Computed values

According to r2SCAN+rVV10 shifted to the HSE06 gap, (CH3NH3)2AgInBr6 (P-3) has a real part of the refractive index at 589 nm with the electric field perpendicular to c of 1.86 and an index of refraction along c at a wavelength of 589 nm of 1.90. At the r²SCAN level, GaCu4Mn (Cmmm) shows a gallium 4p occupation number per atom of 3.0 and a DOS-weighted average of E − E_F over occupied Ga 4p states of -3.92 eV.